With CCSD(T)//ωB97X-D3(BJ), we obtain for the gas-phase dissociative electron attachment e⁻ + CH2(SiMe3)2 → (CH3)2SiCH2Si(CH3)3⁻ + CH3 (parent molecule: bis(trimethylsilyl)methane) (remark: not checked against measurements) a thermochemical onset at 0 K of 2.82 eV.